Formula; Symmetry; Functional; Calculated direct QP gap minus fundamental QP gap (G_0W_0, SOC included) [eV]
CuPt-ordered InGaP2; R3m; G0W0 from r2SCAN (with r2SCAN's spin-orbit coupling added); 0.00
ZnBeO2; P41212; G0W0 from r2SCAN (with r2SCAN's spin-orbit coupling added); 0.00
ZnSc2Se4; Fd-3m; G0W0 from r2SCAN (with r2SCAN's spin-orbit coupling added); 0.00